compound & symmetry & method & optical absorption per unit volume of a small spherical particle in water between 400 and 700 nm [μm²/μm³] & optical absorption per unit volume of a small spherical particle in water between 700 and 1350 nm [μm²/μm³] \\
\hline
Y$_2$Pd$_3$ZnSn$_4$ & P$\bar{4}$m2 & r2SCAN & 17 & 7.4 \\
IrO$_3$ & R$\bar{3}$c & r2SCAN & 29 & 9.1 \\
Mg$_{15}$Ga & P$\bar{6}$m2 & r2SCAN & 4.5 & 1.1 \\
MnCo$_3$ & I4/mmm & r2SCAN & 15 & 4.4 \\